Computed values

Si transport along the Σ9 (221) symmetric [1-10]-tilt grain boundary in face-centered cubic Ir by GGA-PBEsol (remark: the same calculation in r2SCAN missed its lab check) -> [1-10] diffusion activation energy, migration plus any defect formation 1.01 eV, [11-4] diffusion activation energy, migration plus any defect formation 3.17 eV, minimum activation energy over directions, referenced to bulk diffusion -2.59 eV, Qgb − Qv + E_seg (minimum over directions, E_seg < 0 for segregation) -3.18 eV